Simulation summary

Ba₂AlTaO₆ (barium aluminum tantalate) (P4/mmm)
functional: DFT (PBE)
mean electron effective mass: 0.44 electron masses